DFT results

We ran r²SCAN on Be diffusion by exchange with a vacancy in NbSi2 (P6222) (on Si's site, paired with a vacancy of Si) (remark: not checked against measurements; activation energies built on it missed their lab check) and found that its activation energy for migration within the (001) plane is 0.88 eV, its upper limit on the migration energy for diffusion in all three dimensions is 1.09 eV and its peak energy of the highest impurity–vacancy exchange step, measured from the most strongly bound impurity–vacancy pair is 0.88 eV.